Simulation summary

Calculations on AlIn5P6 (Pmm2) with WC (remark: doubtful: it includes the strain energy of another functional's geometry) yield an E_form of -0.3 eV per atom.

Calculations on SnZn2Na4GeO8 (P-1) with DFT-PBE yield an E_form of -1.6 eV per atom.

With DFT-r2SCAN, we obtain for Sn2InAu (P-6m2) an E_form of 0.0 eV per atom.

With DFT-PBE, we obtain for Mo2TiSi6 (C222) an E_form of -0.5 eV per atom.

With DFT (LDA), we obtain for a 2D form of GaIn2SeS3 (P3m1) (1L nanosheet) (remark: doubtful: it includes the strain energy of another functional's geometry) an E_form of -0.5 eV per atom.

Calculations on InGa2PAs2 (I-4m2) with DFT-PBE (remark: doubtful: it includes the strain energy of another functional's geometry) yield an E_form of -0.3 eV per atom.

Calculations on Sn2HfS6 (R-3) with DFT-PBE (remark: doubtful: it includes the strain energy of another functional's geometry) yield an E_form of -0.7 eV per atom.

Calculations on Pb2Si4C3Ge3 (Cm) with DFT-r2SCAN (remark: doubtful: it includes the strain energy of another functional's geometry) yield an E_form of 0.5 eV per atom.

Calculations on SnCSi4 (P1) with DFT-r2SCAN (remark: doubtful: it includes the strain energy of another functional's geometry) yield an E_form of 0.2 eV per atom.

Calculations on SnVSe4 (P2/m) with vdW-DF-cx (remark: doubtful: it includes the strain energy of another functional's geometry) yield an E_form of -0.5 eV per atom.

Calculations on a sheet of Sb2Se2Te (R-3m) (1 layer) with r²SCAN+D3(BJ) yield an E_form of -0.1 eV per atom.

With rev-vdW-DF2, we obtain for a 2D form of antimony selenide (Sb2Se3) (Pnma) (1L nanosheet) an E_form of -0.1 eV per atom.

Calculations on GeSi2C2Sn (Cm) with SevenNet-0 (machine-learned potential) (remark: doubtful: it relaxed to a cell whose proportions differ from the given one's by over 8%) yield an E_form of 0.3 eV per atom.

With optB86b-vdW, we obtain for YScAl2O6 (Imm2) (remark: doubtful: it includes the strain energy of another functional's geometry) an E_form of -3.5 eV per atom.

Calculations on RuWO4 (Cmmm) with DFT-PBEsol yield an E_form of -1.6 eV per atom.

With rev-vdW-DF2, we obtain for Mo4SOSe3Te3 (Pm) an E_form of -0.6 eV per atom.

Calculations on ZnCuAgPt (Pmm2) with optB86b-vdW (remark: doubtful: it includes the strain energy of another functional's geometry) yield an E_form of -0.1 eV per atom.

Calculations on a 2D form of orthorhombic silicon phosphide (Cmc2_1) (1L nanosheet) with MACE-MPA-0+D3(BJ) (machine-learned potential) yield an E_form of -0.1 eV per atom.

Calculations on CsCl-type cobalt monosilicide with DFT (LDA) (remark: doubtful: it includes the strain energy of another functional's geometry) yield an E_form of -0.6 eV per atom. Experiment gives CoSi (P213) a formation enthalpy of -100 kJ/mol (298 K).

With DFT-PBE, we obtain for TiSiN2O (Cc) an E_form of -1.7 eV per atom.

Calculations on vanadium(III) fluoride (VF3) (R-3c) with DFT-PBEsol yield an E_form of -2.9 eV per atom. Experiment gives it a formation enthalpy of -319 kcal/mol, or -3.46 eV/atom (298 K).

Calculations on SnZr2SiO8 (P-1) with MACE-MPA-0 (machine-learned potential) yield an E_form of -2.8 eV per atom.

Calculations on AlZr2C MAX phase with DFT-PBEsol yield an E_form of -0.7 eV per atom.

Calculations on WNb4Ta3 (Pmmm) with DFT-PBEsol yield an E_form of 0.0 eV per atom.

Calculations on a 2D form of MoTaTe4 with PBEsol+SOC (remark: doubtful: it includes the strain energy of another functional's geometry) yield an E_form of -0.3 eV per atom.

With PET-MAD-S 1.6+D3(BJ) (machine-learned potential), we obtain for Sb3GaSe4Te2 (Cm) an E_form of -0.3 eV per atom.

With PBE+D3(BJ), we obtain for ScSbSe2Te (R3m) an E_form of -0.8 eV per atom.

Calculations on ZrO2 (P42/nmc) with vdW-DF yield an E_form of -3.6 eV per atom. When ZrO2 (phase not stated) is measured, the formation enthalpy is -1096.7 kJ/mol.

Calculations on Tl3AsSeS2 (Cm) with MACE-MPA-0 (machine-learned potential) yield an E_form of -0.3 eV per atom.

Calculations on Al2Ga2InPAs4 (Cm) with PBEsol+D3(BJ) (remark: doubtful: it includes the strain energy of another functional's geometry) yield an E_form of -0.3 eV per atom.

Calculations on Bi4LaMg4Na (P2/m) with DFT (LDA) yield an E_form of -0.5 eV per atom.

Calculations on SnCu2Ag (Ama2) with PET-OMat-S (machine-learned potential) yield an E_form of 0.0 eV per atom.